Simulation summary

compound, system, method, remark, result
amorphous In-Zn mixed oxide with a molar In-to-Zn ratio of 2:1, "In atom (bonded to 6 O; 3.47 Å from the defect) at interstitial H (charge -1; as a hydroxyl; nearest metals Zn at 2.3 Å, In at 2.5 Å, In at 2.7 Å, In at 2.8 Å and In at 2.9 Å)", HSE06 on r2SCAN geometries, "such values missed their lab check, which had only other elements; a learned potential made the glass; it may ionize in a larger cell; metals trap two of the electrons, and in HSE06 such forms are almost never as stable as charge +1", ¹¹⁵In C_Q 199 MHz
amorphous In-Ga-Zn oxide (In:Ga:Zn = 3:1:1), "In atom (bonded to 6 O; 2.23 Å from the defect) at an O vacancy (charge +2; the missing O was bonded to 4 In; nearest metals In at 2.2 Å, In at 2.6 Å, In at 2.7 Å, In at 3.1 Å and In at 3.6 Å)", LAK on r2SCAN geometries, "such values missed their lab check, which had only other elements; a learned potential made the glass", ¹¹⁵In C_Q 178 MHz
glassy In2O3, "In atom (bonded to 6 O; 2.68 Å from the defect) at interstitial H (charge -1; as a hydroxyl; nearest metals In at 2.6 Å, In at 2.7 Å, In at 2.7 Å, In at 2.9 Å and In at 3.5 Å)", r2SCAN, "such values missed their lab check, which had only other elements; a learned potential made the glass; it may ionize in a larger cell; metals trap two of the electrons, and in HSE06 such forms are almost never as stable as charge +1; includes a lasting rearrangement of the glass", ¹¹⁵In C_Q 242 MHz; EFG asymmetry parameter η 0.89
amorphous In-Zn oxide (In:Zn = 5:1), "In atom (bonded to 6 O; 3.45 Å from the defect) at interstitial H (charge +1; as a hydroxyl; nearest metals In at 2.6 Å, In at 2.6 Å, In at 2.6 Å, In at 2.8 Å and In at 3.4 Å)", r2SCAN, "such values missed their lab check, which had only other elements; a learned potential made the glass", ¹¹⁵In C_Q 164 MHz; EFG asymmetry parameter η 0.64
amorphous In-Ga mixed oxide with a molar In-to-Ga ratio of 2:1, "In atom (bonded to 7 O; to 6 O without the defect; 3.64 Å from the defect) at interstitial H (charge -1; as a hydroxyl; nearest metals In at 2.5 Å, In at 2.7 Å, In at 2.7 Å, In at 2.7 Å and In at 2.8 Å)", HSE06 on r2SCAN geometries, "such values missed their lab check, which had only other elements; a learned potential made the glass; metals trap two of the electrons, and in HSE06 such forms are almost never as stable as charge +1; includes a lasting rearrangement of the glass; the sign means little, as η is near 1", ¹¹⁵In C_Q -168 MHz
"amorphous mixed oxide of indium, gallium and zinc in the atomic proportions 10:1:1", "In atom (bonded to 6 O; 3.75 Å from the defect) at interstitial H (charge +1; as a hydroxyl; nearest metals In at 2.8 Å, Zn at 2.8 Å, In at 2.9 Å, Ga at 3.4 Å and In at 3.7 Å)", r2SCAN, "such values missed their lab check, which had only other elements; a learned potential made the glass; includes a lasting rearrangement of the glass", ¹¹⁵In C_Q -191 MHz; EFG asymmetry parameter η 0.62
amorphous In-Ga mixed oxide with a molar In-to-Ga ratio of 1:2, "In atom (bonded to 6 O; 2.71 Å from the defect) at interstitial H (charge -1; as a hydroxyl; nearest metals Ga at 2.5 Å, In at 2.7 Å, Ga at 2.8 Å, Ga at 3.0 Å and In at 3.1 Å)", LAK on r2SCAN geometries, "such values missed their lab check, which had only other elements; a learned potential made the glass; metals trap two of the electrons, and in HSE06 such forms are almost never as stable as charge +1", ¹¹⁵In C_Q -110 MHz